[r²SCAN] Sr7LaIr4Ta4O24 (R3): crystal density = 8.58 g/cc, cohesive energy Ec = 6.30 eV per atom, D(EF) = 0.163 per eV per atom
[r2SCAN+rVV10] Tl₂Se₃ (R3̄m, No. 166), (101̄4)-oriented surface: surface energy σ = 0.32 J/m²
[r²SCAN] LaRhAl₂ (Cmcm, No. 63): crystal density = 5.94 g/cc, energy relative to the most stable decomposition products = -11 meV atom⁻¹, cohesive energy Ec = 4.98 eV per atom, D(EF) = 0.52 per eV per atom
[r²SCAN] NaCa3SiS3 (I-43m): crystal density = 2.37 g/cc, energy relative to the most stable decomposition products = 89 meV atom⁻¹, cohesive energy Ec = 4.38 eV per atom